DFT results

[HSE06-D3(BJ)//r²SCAN+rVV10] α-cristobalite SiO2(101) with 4.9 NH2 per nm², etch step (*O)3Si(NH2) + HF(g) + NH3(g) → (*O)2SiF(NH2) + *OH + NH3(g) (HF breaking the Si-O back bond, with NH3 as the proton's relay), 1.63 nm² supercell (remark: not checked against measurements; the surface is metastable, as it has a lower form): co-adsorption energy of both molecules before reaction (negative if bound) = -1.25 eV, reaction energy (from the separated reactants to the separated products) = 0.17 eV, reaction energy (from the separated reactants to the separated products, at the best site found) = -0.42 eV, reaction energy (from the separated reactants to the adsorbed products, before desorption) = -0.21 eV
[B2GP-PLYP-D3(BJ)//ωB97X-D3(BJ)] gas-phase dissociative electron attachment e⁻ + SiCl3(StBu) → SiCl2(StBu) + Cl⁻ (remark: not checked against measurements): thermochemical threshold energy at 0 K = 1.03 eV
[HSE06 (partly with r²SCAN force constants) + T-matrix and Boltzmann transport] alpha-Al2O3 in #167, C substitutional on O (C_O), 1E20 defects/cm3 of charge +4, C shifted off its lattice site (interstitial-like, adjacent vacancy), no phonon scattering by carriers, direction-averaged (remark: the same calculation in r2SCAN missed its lab check on dopants that give free carriers): lattice thermal conductivity at 300 K (with only the defect's mass change) = 37.2 W/(m K)
[HSE06 on r²SCAN+rVV10 geometries] monoclinic HfO2, space group P21/c, doped with lead (6.25% of cation sites) and containing 3.12% compensating oxygen vacancies, relaxed lattice parameters and positions (zero stress), one Hf30Pb2O62 SQS, no configurational averaging (remark: not checked against measurements): calculated band gap (counting any defect levels) = 4.1 eV
[r²SCAN on r²SCAN+rVV10 geometries] m-HfO2 (-111) slab in vacuum (P21/c, 6 cation layers), bare, doped with 1 N for O and 1 F for O per 44 Å² cell, dopants in the outermost cation layer (remark: the same calculation in r2SCAN+rVV10 missed its lab check): segregation energy from the film's middle (negative if favorable) = -0.812 eV per N
[r²SCAN+rVV10] polar orthorhombic (Pca21) ZrO2 with Co on 3.12% of the cation sites and compensating vacancies on 1.56% of the O sites, fully relaxed, one Zr31CoO63 SQS, uniform switching through the tetragonal P4_2/nmc structure: mean travel of the anions relative to the cations = 0.537 Å, effective charge of an anion over its travel = -1.97 e
[r²SCAN] intermetallic RuAl in #221, Mg substituting for Al at the (112) antiphase boundary, R = 1/2[11-1], after in-plane sliding away from the ideal structure (remark: not checked against measurements): segregation energy (on the site nearest the fault plane, negative if bound) = -0.596 eV
[HSE06-D3(BJ)//r²SCAN+rVV10 with a ωB97M-V cluster correction] H-terminated Si(111) (one H per surface Si atom), etch step (*Si)3Si• + CF4(g) → (*Si)3SiF + CF3(g) (the dangling bond taking F from CF4), 1.15 nm² supercell (remark: not checked against measurements): adsorption energy before reaction (negative if bound) = -0.11 eV, reaction energy (from the separated reactants to the separated products) = -0.21 eV, reaction energy (from the separated reactants to the adsorbed products, before desorption) = -0.35 eV, desorption energy of the gaseous product = 0.15 eV